Computed values

1. COOH on C₂H₅-precovered Ru(0001) (4.9 C₂H₅/nm²), 1.02 nm² surface supercell: RPBE//rev-vdW-DF2 (remark: the same calculation in rev-vdW-DF2 missed its lab check on clean surfaces; the layer has a lower arrangement that the search missed; the search may have missed a lower arrangement of the layer) ΔE_f (vs. H₂O(g), CH₄(g), H₂(g)) 2.33 eV, shift in adsorption energy vs. the clean surface (positive if weaker) 0.45 eV
2. ScAl (space group Pm-3m), neutral Al vacancy, rich limits set by the pure elements or spontaneous vacancies, ignoring other compounds: PBEsol on r²SCAN geometries (remark: not checked against measurements) formation energy under Sc-rich conditions 0.58 eV, formation energy under Al-rich conditions 1.51 eV